Simulation summary

Task: estimate the r2SCAN result for NaZnP in P4/nmm, no. 129 (300 K).
Answer: 50% thermal conductivity accumulation frequency at 100 nm grain size 71 cm⁻¹ and 90% thermal conductivity accumulation frequency at 100 nm grain size 167 cm⁻¹

Q: What does r2SCAN+rVV10 give for AgHg<sub>2</sub>InS<sub>4</sub> in I-42m, no. 121?
A: The √⟨u²⟩ per Cartesian component for Ag at 0 K is 0.058 Å, the √⟨u²⟩ per Cartesian component for Hg at 0 K is 0.050 Å, the √⟨u²⟩ per Cartesian component for In at 0 K is 0.044 Å and the √⟨u²⟩ per Cartesian component for S at 0 K is 0.055 Å.

Task: estimate the r2SCAN result for ScGaMoO6 in P42nm (remark: without LO-TO splitting).
Answer: highest-frequency Γ mode without LO–TO splitting 838 cm⁻¹

Q: What does r2SCAN give for SnWO<sub>4</sub> in P2<sub>1</sub>3, no. 198?
A: The ε<sub>inf</sub> is 4.01, the vibrational part of the static dielectric constant is 10.7, the refr. index is 2.00, the birefringence is 0.000, the optical reflectivity at photon energies below E<sub>g</sub> is 0.112 and the electronic polarizability is 11.9 Å³ per formula unit.

Q: What does r2SCAN+rVV10 give for Ge<sub>2</sub>SbS<sub>3</sub> in P2<sub>1</sub>/m, no. 11 (600 K)?
A: The median MFP of heat-carrying phonons is 5.2 nm, the median heat-carrier speed is 1.9 km/s and the median phonon scattering time for heat-carrying modes is 2.3 ps.

Q: What does r2SCAN give for Cd<sub>2</sub>P<sub>3</sub>Cl in C2/c, no. 15?
A: The mean on-site force constant Φ<sub>ii</sub> of Cd is 84 N/m, the mean on-site force constant Φ<sub>ii</sub> of P is 208 N/m and the mean on-site force constant Φ<sub>ii</sub> of Cl is 36 N/m.

Q: What does r2SCAN with spin–orbit coupling give for conduction-band electrons in KTbS<sub>2</sub> in R-3m, no. 166?
A: The Seebeck coefficient α for a doping density of 1e+18/cm³ at 300 K is -535 μV K⁻¹, the Seebeck coefficient α for a doping density of 1e+19/cm³ at 300 K is -339 μV K⁻¹, the Seebeck coefficient α for a doping density of 1e+20/cm³ at 300 K is -156 μV K⁻¹ and the Seebeck coefficient α for a doping density of 1e+21/cm³ at 300 K is -43 μV K⁻¹.

Task: estimate the r2SCAN+rVV10 and r2SCAN result for Bi<sub>4</sub>MgTe<sub>7</sub> in P-3m1, no. 164.
Answer: mean longitudinal optical phonon energy 16 meV

Task: estimate the r2SCAN+U+rVV10 result for chalcophanite (ZnMn<sub>3</sub>O<sub>7</sub>·3H<sub>2</sub>O).
Answer: H c-axis RMS displacement at 298 K 0.219 Å and root mean square atomic displacement (H, ⊥ c, 298 K) 0.214 Å

Q: What does HSE06 with spin–orbit coupling give for electron carriers in ScTaIr2Sb2 in Pmn21, orthorhombic?
A: The maximum S²σ/τ at 300 K for abs(S) ≥ 100 μV/K is 3.3 ×10¹⁰ W/(m K² s).

Q: What does HSE06 with spin–orbit coupling give for electrons in Na3AuO2 in P42/mnm?
A: The Seebeck coefficient α for a doping density of 1e+18/cm³ at 600 K is -646 μV K⁻¹, the Seebeck coefficient α for a doping density of 1e+19/cm³ at 600 K is -448 μV K⁻¹, the Seebeck coefficient α for a doping density of 1e+20/cm³ at 600 K is -260 μV K⁻¹ and the Seebeck coefficient α for a doping density of 1e+21/cm³ at 600 K is -120 μV K⁻¹.

Q: What does r2SCAN+rVV10 give for CuC<sub>2</sub>O<sub>2</sub>N<sub>2</sub>H<sub>10</sub>Cl<sub>2</sub> in P-1, no. 2?
A: The constant-volume specific heat capacity at 298 K is 0.917 J g⁻¹ K⁻¹.